Computed values

(001)-oriented Ag2Al2TeSe3 surface in #5, terminated by Se over Al, from the bulk band edges; HSE06; electron affinity (EA) 4.08 eV
cubic zirconium oxide sulfide, iron atom occupying a zirconium lattice site; r²SCAN with HSE06 band edges; ZPL for capture of a valence-band hole (initial charge state -2) 2.38 eV; relaxation energy E_rel (hole capture, initial charge -2) 0.40 eV; mean energy of the phonons coupled to hole capture by a centre of charge -2 50 meV; lower bound on the Huang–Rhys factor S for hole capture in charge state -2 8.0; ΔE_b (classical, nonradiative hole capture, q = -2) 2.43 eV; free-to-bound emission peak (radiative hole capture, initial q = -2) 1.98 eV
K2AuP in #63, gold-on-potassium antisite defect, growth conditions most conducive to defect formation; r²SCAN+rVV10 with HSE06 band edges; defect formation energy ΔH_D,q (q = +1, E_F = E_V) 0.99 eV; defect formation energy ΔH_D,q (q = 0, E_F = E_V) 0.91 eV; defect formation energy ΔH_D,q (q = -1, E_F = E_V) 2.26 eV; defect formation energy ΔH_D,q (q = -2, E_F = E_V) 3.65 eV
CdI2-type zirconium(IV) selenide, niobium atom occupying a zirconium lattice site; HSE06; E(+/0) - E_VBM 0.41 eV; E_CBM - E(+/0) 0.55 eV; E(0/-) - E_VBM 0.87 eV; E_CBM - E(0/-) 0.10 eV
YAM (yttrium aluminium monoclinic), oxygen-site vacancy, site 4e, (x, y, z) = (0.32, 0.72, 0.38), μ limit with the lowest defect E_form; r²SCAN with HSE06 band edges (remark: further charges may be stable); defect formation energy ΔH_D,q (q = +2, E_F = E_V) -7.18 eV; defect formation energy ΔH_D,q (q = +1, E_F = E_V) -2.98 eV; defect formation energy ΔH_D,q (q = 0, E_F = E_V) 0.51 eV
Al0.254Au0.746 in #225, random solid solution; r2SCAN (remark: The cell didn't keep the structure that is given, since its atoms lie 0.47 Å (rms) from their sites, so its values are those of a distorted form); ΔE_mix -196.9 meV atom⁻¹; alloy interaction parameter -1.039 eV per shared site; ρ_calc 14.73 g/cm³; departure of the cell volume from Vegard's law (positive if larger) 1.5 %
Ga3AlP4 in #215, phosphorus interstitial; r²SCAN with HSE06 band edges; 0–0 transition energy for electron capture starting from charge state +1 1.17 eV; Franck–Condon shift for electron capture at charge +1 0.67 eV; emission peak energy for radiative electron capture in charge state +1 0.50 eV; emission bandwidth at 300 K for electron capture by a center of charge +1 0.44 eV
LaIr2Zn2 in #123, neutral iridium-site vacancy, Ir-rich; r2SCAN; E_form 1.42 eV